Calculated properties

## Al₄O₄TeSe in Cmmm, #65
SevenNet-l3i5 (machine-learned potential) results
minimum optical phonon frequency ω_min at the Γ point (imaginary modes negative): -174.4 1/cm

## SiGe in P3̄m1, #164
GGA-PBEsol results
minimum optical phonon frequency ω_min at the Γ point (imaginary modes negative): 60.08 1/cm

## InGaAs2 in P3m1
DFT-LDA results
minimum optical phonon frequency ω_min at the Γ point (imaginary modes negative): 46.09 1/cm

## ThAl2 in P6/mmm, +2.4% uniaxial strain along [0001]
r²SCAN results
minimum optical phonon frequency ω_min at the Γ point (imaginary modes negative): 134.5 1/cm